Computed values

* Hf2PtSe3Te3 in Cm, #8, ultrathin sheet, 2 layers thick: r²SCAN+D3(BJ) (remark: doubtful: the cells may differ in a second way, such as a distortion that only some of them made, so their differences needn't come from the stated change) CBM depth below vacuum 4.47 eV
* Cd3Hg2S2Te3 in R3m, (11-20) surface, 6.6 Å film: DFT (PBEsol) CBM depth below vacuum 4.18 eV
* (010) ZrVS4 surface in Pc, #7, film thickness 12.0 Å: hybrid DFT (HSE06) (remark: doubtful) CBM depth below vacuum 5.75 eV
* BaAg2SiS2Te2 in C2, (100) surface, 14.2 Å film: DFT (PBEsol) (remark: doubtful: the cells may differ in a second way, such as a distortion that only some of them made, so their differences needn't come from the stated change) CBM depth below vacuum 3.99 eV
* (100) ordered In0.6Ga0.2Al0.2Sb surface in Imm2, #44, film thickness 6.8 Å: HISS CBM depth below vacuum 4.43 eV
* (100) Ge-III surface, d_slab = 8.9 Å, hydrogen termination: hybrid DFT (HSE06) CBM depth below vacuum 3.58 eV
* SnO2 in P-3m1, #164, ultrathin sheet, 2 layers thick: optB88-vdW CBM depth below vacuum 6.48 eV; vs measured: SnO2 (P42/mnm): electron affinity 4.8 eV
* (010) HgZn2Te3 surface in Cc, #9, film thickness 19.8 Å: DFT (PBEsol) CBM depth below vacuum 4.12 eV
* (010) MgCdZnSe3 surface in Imm2, #44, film thickness 4.2 Å: SCAN+rVV10 CBM depth below vacuum 3.57 eV
* (010) ordered Rb0.4Na0.6Br surface in C2/m, #12, film thickness 6.7 Å: DFT (r2SCAN) CBM depth below vacuum 1.62 eV
* (010) ordered Mg0.2Cd0.8Se0.4Te0.6 surface in Cm, #8, film thickness 8.9 Å: TM CBM depth below vacuum 3.84 eV
* (11-20) LiMgH3 surface in R-3, #148, film thickness 5.0 Å: vdW-DF-cx CBM depth below vacuum 1.84 eV
* (10-10) Cd3SSe2 surface in P6_3mc, #186, film thickness 7.3 Å: DFT (LDA) CBM depth below vacuum 4.57 eV
* (001) ordered Cs0.5Li0.5I surface in Immm, #71, film thickness 8.6 Å: DFT (r2SCAN) CBM depth below vacuum 1.72 eV
* Hf3SnS8 in P2/m, #10, ultrathin sheet, 2 layers thick: r²SCAN+D3(BJ) CBM depth below vacuum 5.64 eV
* (010) K2PdF3Br surface in Amm2, #38, film thickness 9.9 Å: GAM CBM depth below vacuum 3.99 eV
* (010) ordered InCl0.6I0.4 surface in C2/m, #12, film thickness 4.8 Å: DFT (LDA) CBM depth below vacuum 2.61 eV
* (010) Ba2RuO2Se2 surface in C2/m, #12, film thickness 4.0 Å: DFT (r2SCAN) CBM depth below vacuum 3.10 eV
* (010) ordered In0.5Ga0.5S surface in C2/c, #15, film thickness 11.9 Å: DFT (r2SCAN) CBM depth below vacuum 5.27 eV
* ordered GeSe0.5Te0.5 in P2_1/m, #11, ultrathin sheet, 2 layers thick: hybrid DFT (HSE06) CBM depth below vacuum 3.69 eV
* (11-20) ordered GeHf0.5Ti0.5O3 surface in R3m, #160, film thickness 8.4 Å: DFT (r2SCAN) CBM depth below vacuum 2.72 eV
* (10-10) Al3AsSb2 surface in P6_3mc, #186, film thickness 3.7 Å: rSCAN CBM depth below vacuum 3.56 eV
* ZrSn2SSe5 in Cm, #8, ultrathin sheet, 2 layers thick: rVV10 (remark: doubtful) CBM depth below vacuum 5.88 eV
* HgSe in Pmmn, (100) surface, 4.3 Å film: DFT (LDA) CBM depth below vacuum 4.28 eV